Calculated properties

With r2SCAN+rVV10, we obtain for Ru substituting for Ir (Ru_{Ir}) (next to 6 Hf, 4 Ir and 2 Mg) in Hf5Ir6Mg (space group C2/m) (1 of 12 replaced) a density of states within about 0.4 eV of the Fermi level of 0.482 states/eV per atom.

With DFT (PBEsol), we obtain for a neutral Ar interstitial in BaOsFeO6 (space group P312) (27-atom cell) (remark: doubtful) a density of states within about 0.4 eV of the Fermi level of 0.432 states/eV per atom, a spin polarisation near the Fermi level of -34.96 %, a net spin moment of the cell of 4.209 μB and a largest spin moment on one atom of 3.536 μB.

Calculations on a neutral Sc vacancy (8-fold site) in Sc4Pt2PdAg (space group R-3m) (32-atom cell) with DFT (PBEsol) yield a density of states within about 0.4 eV of the Fermi level of 0.665 states/eV per atom.

With OFR2, we obtain for a neutral In vacancy (V_{In}) in InNZr3 (space group Cmcm) (30-atom supercell) a density of states within about 0.4 eV of the Fermi level of 0.634 states/eV per atom.

With rVV10, we obtain for HfSnSe2Te2 (space group P-3m1) a density of states within about 0.4 eV of the Fermi level of 0.233 states/eV per atom.

Calculations on a neutral Cr vacancy (V_{Cr}) in Cr4KO8 (space group I4/m) (26-atom supercell) with r2SCAN+rVV10 yield a density of states within about 0.4 eV of the Fermi level of 0.240 states/eV per atom, a spin polarisation near the Fermi level of 100 %, a net spin moment of the cell of 12 μB and a largest spin moment on one atom of 1.922 μB.

Calculations on Co substituting for Ir (Co_{Ir}) in IrSc2 (space group Fd-3m) (1 of 8 replaced) with vdW-DF-cx yield a density of states within about 0.4 eV of the Fermi level of 0.831 states/eV per atom.

Calculations on MoReS8W2 (space group Imm2) with SG4 (remark: doubtful: the average over energy may be far from the value at the Fermi level itself, and can even change the other way) yield a density of states within about 0.4 eV of the Fermi level of 0.248 states/eV per atom.

Calculations on a neutral Rh vacancy (V_{Rh}) in Al2RhRu (space group Fm-3m) (32-atom supercell) with DFT (PBEsol) yield a density of states within about 0.4 eV of the Fermi level of 0.394 states/eV per atom.

With hybrid DFT (HSE06), we obtain for Mn substituting for Ti (Mn_{Ti}) (3-fold site) in C5Ti8 (space group R-3m) (1 of 16 replaced) a density of states within about 0.4 eV of the Fermi level of 0.334 states/eV per atom, a spin polarisation near the Fermi level of 3.27 %, a net spin moment of the cell of 2.851 μB and a largest spin moment on one atom of 3.562 μB.

Calculations on AsCdPbSb (space group I212121) with DFT (PBEsol) yield a density of states within about 0.4 eV of the Fermi level of 0.197 states/eV per atom.

Calculations on a neutral Cu vacancy (V_{Cu}) (next to 4 Ag, 6 Cu and 2 Ni) in AgCu6Ni (space group Pm) (32-atom supercell) with hybrid DFT (HSE06) yield a density of states within about 0.4 eV of the Fermi level of 0.274 states/eV per atom.

With HISS, we obtain for CGeSiSn (space group Pm) a density of states within about 0.4 eV of the Fermi level of 0.080 states/eV per atom.

Calculations on Ag substituting for In (Ag_{In}) in FeHf6In2 (space group P-62m) (1 of 6 replaced) with r2SCAN-L yield a density of states within about 0.4 eV of the Fermi level of 1.047 states/eV per atom.

Calculations on a neutral Rh vacancy (Vac_{Rh}) in Rh2Ta3V3 (space group R32) (32-atom supercell) with rev-vdW-DF2 yield a density of states within about 0.4 eV of the Fermi level of 1.008 states/eV per atom.

Calculations on TiNi3Si4 (space group Pmc21) with DFT (PBEsol) yield a density of states within about 0.4 eV of the Fermi level of 0.438 states/eV per atom.

With r2SCAN+rVV10, we obtain for Al3Pt2 (space group P-3m1) a density of states within about 0.4 eV of the Fermi level of 0.176 states/eV per atom.

With DFT (PBEsol), we obtain for Mn substituting for Cu (Mn_{Cu}) in Cu3Sn (space group P63/mmc) (5.56% Mn-doped) a density of states within about 0.4 eV of the Fermi level of 0.320 states/eV per atom, a spin polarisation near the Fermi level of -9.95 %, a net spin moment of the cell of 3.41 μB and a largest spin moment on one atom of 3.271 μB.

With DFT (r2SCAN), we obtain for Y substituting for Sc (Y_{Sc}) in Co2ScTi (space group P4/mmm) (1 of 8 replaced) (remark: doubtful) a density of states within about 0.4 eV of the Fermi level of 0.408 states/eV per atom, a spin polarisation near the Fermi level of 55.02 %, a net spin moment of the cell of 9.094 μB and a largest spin moment on one atom of 1.262 μB.

Calculations on Nb substituting for Au (Nb_{Au}) in purple plague (Al2Au) (1 of 8 replaced) with DFT (PBEsol) yield a density of states within about 0.4 eV of the Fermi level of 0.308 states/eV per atom.

Calculations on Mn substituting for Fe (Mn_{Fe}) in CoFeNiPd (space group P4mm) (1 of 8 replaced) with DFT (r2SCAN) yield a density of states within about 0.4 eV of the Fermi level of 0.754 states/eV per atom, a spin polarisation near the Fermi level of -61.74 %, a net spin moment of the cell of 49.3 μB and a largest spin moment on one atom of 3.825 μB.

Calculations on HfN2Sc (space group R-3m) with r2SCAN+rVV10 yield a density of states within about 0.4 eV of the Fermi level of 0.205 states/eV per atom.

Calculations on HfPt6Sc (space group P4/mmm) with r2SCAN+rVV10 yield a density of states within about 0.4 eV of the Fermi level of 0.439 states/eV per atom.

Calculations on VFeNiZn3 (space group I4/mmm) with DFT (r2SCAN) (remark: doubtful) yield a density of states within about 0.4 eV of the Fermi level of 0.620 states/eV per atom, a spin polarisation near the Fermi level of -35.73 %, a largest spin moment on one atom of 2.800 μB and an energy of mixing from VNi2Zn3 and VFe2Zn3 in the P4/mmm structure of 22.05 meV/atom.

With HISS, we obtain for CCoMgY2 (space group P4/mmm) a density of states within about 0.4 eV of the Fermi level of 0.401 states/eV per atom, a shear modulus (Hill average) of 55.08 GPa, a Young's modulus (Hill average) of 139.4 GPa, an elastic constant C11 of 193.9 GPa, an elastic constant C12 of 21.77 GPa and an elastic constant C13 of 43.97 GPa.

With rVV10, we obtain for Cd substituting for Cu (Cd_{Cu}) in AgCuScY (space group P4mm) (1 of 8 replaced) a density of states within about 0.4 eV of the Fermi level of 0.923 states/eV per atom.

Calculations on 4Hb-Se2Ta with MS-PBEl yield a density of states within about 0.4 eV of the Fermi level of 0.532 states/eV per atom.

With r2SCAN+SOC, we obtain for In substituting for Si (In_{Si}) (10-fold site) in Si3Ta5 (space group Fmmm) (1 of 12 replaced) a density of states within about 0.4 eV of the Fermi level of 0.316 states/eV per atom.

With DFT (PBEsol), we obtain for MnPtNi2 (space group P4/mmm) a density of states within about 0.4 eV of the Fermi level of 1.108 states/eV per atom, a spin polarisation near the Fermi level of 20.62 % and a largest spin moment on one atom of 3.279 μB.

Calculations on a substitutional Sn impurity (Sn_{Ti}) (14-fold site) in omega-Ti (1 of 36 replaced) with DFT (r2SCAN) (remark: doubtful: the average over energy may be far from the value at the Fermi level itself, and can even change the other way) yield a density of states within about 0.4 eV of the Fermi level of 1.021 states/eV per atom.

With hybrid DFT (HSE06), we obtain for Ni3S2Se2Sn (space group C2) a density of states within about 0.4 eV of the Fermi level of 0.549 states/eV per atom.

Calculations on neutral Ca on the Zn site (Ca_{Zn}) in CaMg6Zn6 (space group P6/mmm) (39-atom supercell) with hybrid DFT (HSE06) yield a density of states within about 0.4 eV of the Fermi level of 0.290 states/eV per atom.